Calculated properties

formula  symmetry  case  functional  remark  result  experiment
NbS2Cl2  C2/m  -  rVV10  -  lowest Γ-point phonon frequency excluding acoustic modes (imaginary reported as negative) 88.68 cm-1  -
KLaTe2  R-3m  -  rev-vdW-DF2  -  calculated energy band gap 1.59 eV  -
B1 ZnO  -  +1.8% shear strain between [110] and [001]  DFT-r2SCAN  -  calculated energy band gap 1.49 eV  unstrained ZnO (hexagonal): band gap = 3.2 eV (300 K, direct)
HfGeO4  I4_1/amd  -  DFT-PBEsol  -  elastic stiffness constant C13 143.2 GPa; elastic stiffness constant C33 457.2 GPa; elastic stiffness constant C44 90.34 GPa; isotropic Poisson ratio (VRH) 0.315; polycrystalline longitudinal elastic wave velocity vl 6.646 km s⁻¹; vt (polycrystal) 3.453 km s⁻¹  -
Ba2F2ClBr  P4mm  -  M11  -  calculated Eg (direct) 11.21 eV  -
In4Ga2AsP3Sb2  P1  -  PET-OMAD-S (machine-learned potential)  -  mean atomic volume 26.6 Å3/atom  -
CrBr2Cl  P1  -  DD-r2SCANH  -  calculated energy band gap 3.54 eV  -
Mn2FeNi  Pmm2  at 4 GPa  SG4  -  mean atomic volume 10.0 Å3/atom  -
rock-salt TiN  -  +1.5% biaxial strain in the (001) plane  DFT-PBEsol  -  DOS near EF (about ±0.2 eV) 0.414 states/eV per atom; average vF 7.128 10⁵ m/s; directionally averaged bare plasma frequency 7.752 eV; Drude ħω_p (ab-plane component) 7.683 eV; intraband plasma frequency ωp (E ∥ c) 7.890 eV; mean ρ0 × λ over crystal directions 6.055 10⁻¹⁶ Ω m²  unstrained TiN (Fm-3m): plasma energy = 7 eV
Y3GaAlSb5  R3m  -  r2SCAN+SOC  -  calculated energy band gap 0.39 eV  -
Ba2RhPd  R3m  -  PET-OMAD-S (machine-learned potential)  without LO-TO splitting  maximum zone-center phonon frequency (no LO-TO splitting) 185 cm-1  -
Al6P3SbAs2  Cm  on the lattice of Ga6P3SbAs2  DFT-r2SCAN  -  lowest Γ-point phonon frequency excluding acoustic modes (imaginary reported as negative) 64.33 cm-1  -
AgAuO2  Pmmm  -  DFT (LDA)  -  heat of formation -0.26 eV/atom  -
Rb4HI3  Cmmm  -  MACE-MPA-0 (machine-learned potential)  -  shear modulus (VRH average) 5.30 GPa; E_Hill 13.71 GPa; highest phonon frequency at q = 0 for the cell used in the calculation 341.3 cm-1; isotropic Poisson ratio (VRH) 0.294; polycrystalline longitudinal elastic wave velocity vl 2.334 km s⁻¹; vt (polycrystal) 1.260 km s⁻¹  -
Cu3AgCl4  I-42m  +1.6% biaxial strain in the (001) plane, other dimensions held  TASK  -  calculated energy band gap 1.48 eV  -
ScNb2Zn6  P6/mmm  -  DFT-HSE06  doubtful: it includes the strain energy of another functional's geometry  heat of formation -0.14 eV/atom  -
HfPt2Te6  R-3  -  rVV10  -  elastic stiffness constant C33 28.43 GPa; elastic stiffness constant C44 12.88 GPa; isotropic Poisson ratio (VRH) 0.318  -
La2Y2Sn2O  I4/mmm  -  SevenNet-l3i5 (machine-learned potential)  -  B0 73 GPa  -
Ca2Fe2Ge2C  C2/m  -  DFT-r2SCAN  -  DOS near EF (about ±0.2 eV) 0.428 states/eV per atom  -
Ga2AlBP4  R3m  on the lattice of Ga2AlBAs4  r2SCAN+SOC  -  calculated energy band gap 0.84 eV  -
Al3As2Bi  P3m1  -  PET-OMat-S+D3(BJ) (machine-learned potential)  -  heat of formation -0.15 eV/atom  -
TiAg2  I4/mmm  -  OFR2  doubtful: it includes the strain energy of another functional's geometry  heat of formation 0.04 eV/atom  -
Mg2ZnAs2  P3m1  -  DFT-PBEsol  -  calculated energy band gap 0.47 eV  -
RhSn2  I4/mcm  -  DFT-HSE06  -  calculated energy band gap 0.00 eV  band gap = 0 eV (C16, a metal, no gap)
KTlCu2Br3Cl  P1  -  DFT-r2SCAN  -  mean atomic volume 29.8 Å3/atom  -
Ba2ZrHfO6  P4/mmm  -  DFT-PBEsol  without LO-TO splitting  maximum zone-center phonon frequency (no LO-TO splitting) 734 cm-1  -
SrAgAsO4  Cmcm  on the lattice of CaAgAsO4  DFT-HSE06  -  calculated energy band gap 3.16 eV  -
SnGe2C  R3m  -2% biaxial strain in the (0001) plane  PET-OMAD-S (machine-learned potential)  -  total energy per atom referenced to zero strain 9.720 meV atom⁻¹; mean in-plane normal stress in the tension-positive convention -4.271 GPa  -
LaPtGe3  I4mm  -  DFT-r2SCAN  -  bulk resistivity at room temperature 19.6 micro-ohm cm  -
CaLaIrGa  Amm2  -  DFT-HSE06  -  mean atomic volume 25.0 Å3/atom  -
Li2SiS3  Cc  -  DFT-HSE06  -  electron effective mass 0.47 m_e  -
Al4NP2As  Pmm2  -  DFT-r2SCAN  doubtful  average ε∞ 7.675; directionally averaged long-wavelength refractive index 2.770  -